Simulation summary

| Compound | Space group | Case | Method | Remark | Result |
|---|---|---|---|---|---|
| bare ruthenium(0001) | - | reaction [C5H6O2]H* + Ti(NMe2)4 → [C5H6O2]Ti(NMe2)3* + HNMe2 (Ti(NMe2)4 = tetrakis(dimethylamido)titanium) at a full inhibitor layer of acetylacetone (enol) (bound by Hacac → C5H7O2* + ½ H2; 2.5 per nm²), 1.57 nm² surface unit cell, gas-phase pressure of 10 Pa | transition-state theory on optB88-vdW//r2SCAN+rVV10 | not checked against measurements; with estimated vibrations | Arrhenius activation energy for reaction from the adsorbed state (250 °C) 0.50 eV; log10 of the forward rate constant from the adsorbed state (s⁻¹) at 250 °C 3.3; log10 of the backward rate constant (s⁻¹) at 250 °C 6.3; log10 of the reaction probability at 250 °C -5.9 |
| densified non-crystalline SiO2 | - | one triplet O2 molecule, most stable site in a single supercell, center 2.96 Å from the nearest unperturbed host atom, shortest guest–host distance d(O–O) = 2.88 Å, static | r2SCAN+rVV10 | the glass is a bond-switching model; the search can miss sites where the gas takes an electron or reacts | net charge of the molecule from Bader analysis -0.03 e; spin moment on the molecule normalized to the free-molecule value 0.99; bond length r of the molecule 1.223 angstrom; maximum atomic displacement of the glass 0.07 angstrom; strain energy of the glass network 0.01 eV |
| Si0.5Ge0.5(100) surface with OH bound to the Si atom and H to the Ge atom of each dimer, on alternating sides of the row | - | C atom (in C5H8O2; bonded to O and 2 C, and to Ge of the surface) of reacted acetylacetone (enol) (inserted into a surface Ge-Si bond), coverage = 0.82/nm2 | r2SCAN ΔSCF on r2SCAN+rVV10 geometries | one random arrangement of the alloy; other products may be lower | C 1s BE (vs. E_vac of the adsorbate-free surface, one-point calibration to experiment) 290.46 eV |
| zincblende aluminum monophosphide | No. 216 | Ru_{i}, atoms exchanged with reservoirs of the pure elements | hybrid DFT (HSE06) | a lower state may be missing; a hybrid suits this metal reservoir poorly; not checked against measurements | defect formation energy E^f for a mid-gap Fermi level 1.59 eV; energetically most favorable charge state, Fermi level halfway between VBM and CBM 1 e; defect formation energy of the +2 charge state for E_F at the valence band edge -0.35 eV; defect formation energy of the +1 charge state for E_F at the valence band edge 0.45 eV; defect formation energy of the 0 charge state for E_F at the valence band edge 1.85 eV; defect formation energy of the -2 charge state for E_F at the valence band edge 6.19 eV |
| alpha-aluminum(III) oxide | No. 167 | Fe_{i}, charge +1, spin 3/2, about Ci symmetry, nucleus: Al with 6 O at 1.84 to 1.97 Å, 3.68 Å from the atom with the most spin, mean of 2 alike | PBEsol on HSE06 geometries | - | spin-up minus spin-down electron count in the atom's Voronoi cell 0.003 electrons |
| AlClF2* → AlClF* + F* on Al/Co-terminated CoAl(110) | - | - | rev-vdW-DF2 | - | d(Al–F) at the transition state for the bond being cleaved 2.61 angstrom; magnitude of the imaginary vibrational wavenumber at the saddle point, slab kept rigid 137 cm⁻¹; net atomic Bader charges summed over the adsorbate in the transition state -0.54 e; ΔE_ZPE‡ for the forward reaction -0.02 eV |
| 180° domain wall of (010) orientation in Zr0.806Ti0.194O2 in its polar orthorhombic Pca2_1 structure | - | continuous tetragonal order, polar layers lined up across the wall, single disorder realization, 216 sites | PBEsol on r2SCAN+rVV10 geometries | not checked against measurements; the walls aren't all flat | E_DW 99 mJ/m² |
| β-Si3N4(0001) with NH2 and NH coverages of 6.0 and 6.0 nm⁻² | - | band of the N-H stretch of weakly hydrogen-bonded NH bonded to two Si (one mode per cell) at the reacting site after the step N-H* + Si(nPr)Cl3 → N-Si(nPr)Cl2* + HCl, A_cell = 1.5 nm² | rev-vdW-DF2 | such values missed their lab check in r2SCAN+rVV10; the product may have lower forms | ω_harm 3339 cm⁻¹ |
| gaseous TiCp⁺ | - | triplet, cation of: (cyclopentadienyl)titanium | ωB97X-D3(BJ) | - | zero-point energy 2.290 eV |
| gaseous Mn(MeCp)(CO)2 | - | name: dicarbonyl(methylcyclopentadienyl)manganese | ωB97M-V//ωB97X-D3(BJ) | a ground state's spin is unsure | adiabatic ionization energy 6.45 eV |
| AlF adsorbed on W(110) | - | - | detailed balance with unit sticking on r2SCAN+rVV10//rev-vdW-DF2 | the same calculation in rev-vdW-DF2 missed its lab check on binding energies | log10 k_des(200 °C) in s⁻¹ -17.8; log10 k_des(300 °C) in s⁻¹ -12.1; log10 k_des(400 °C) in s⁻¹ -8.0 |
| amorphous In-Ga-Zn oxide (In:Ga:Zn = 2:3:1) | - | O atom (neighbours Ga at 1.82 Å (which has 3 O), Ga at 1.85 Å (4 O), Zn at 1.95 Å (4 O); 3.03 Å from the defect) at an O vacancy (charge +1; the missing O was bonded to 2 In and 2 Ga; nearest metals Ga at 1.9 Å, In at 2.3 Å, Ga at 2.5 Å, In at 2.8 Å and In at 3.6 Å) | LAK on r2SCAN geometries | a learned potential made the glass; it may ionize in a larger cell; this form is never the stable one in HSE06 | s contribution to the local spin moment in the PAW sphere 0.004 electrons; spin-up minus spin-down p occupancy of the atom's PAW sphere 0.040 electrons |
| amorphous In-Ga-Zn oxide (In:Ga:Zn = 1:3:2) | - | O atom (of a hydroxyl; neighbours Ga at 1.91 Å (which has 4 O), Ga at 1.95 Å (4 O); H at 0.993 Å; 0.99 Å from the defect) at interstitial H (charge +1; as a hydroxyl; nearest metals Ga at 2.4 Å, Ga at 2.5 Å, Ga at 2.5 Å, Ga at 2.7 Å and In at 3.2 Å), 1 eV broadening, energy scale calibrated to ZnO's measured peak | LAK with a full core hole on r2SCAN geometries | such values missed their lab check; a learned potential made the glass | onset energy of the oxygen K-edge NEXAFS spectrum at the 0.25 Mb level 534.19 eV; O K-edge absorption centroid position in the 528–548 eV window 539.60 eV; O K-edge XAS peak position (1st of 2 peaks) 536.2 eV; E_peak (O K-edge XAS, 2nd of 2 peaks) 539.1 eV |
| H_O defect, a single H in place of O, in a-InGaZnO4 | - | In–H–In bridge in charge state 0, bonds of 1.80 and 2.30 Å, min. H···O separation 2.65 Å | DFT (r2SCAN) | a learned potential made the glass | q_Bader(H) -0.45 e |
| bare CoSi2(111), ending in a Si-Co-Si trilayer | - | reaction BuSH → SBu* + H* (by S-H scission; BuSH = butanethiol), 1.10 nm² cell | RPBE//r2SCAN+rVV10 | not checked against measurements | E(adsorbed products) − E(separated reactants) -1.08 eV |
| gaseous InF3(CO) | - | name: carbonyltrifluoroindium | ωB97M-V//ωB97X-D3(BJ) | the ion is at best metastable | energy change of the anion on relaxation from the neutral geometry -1.40 eV |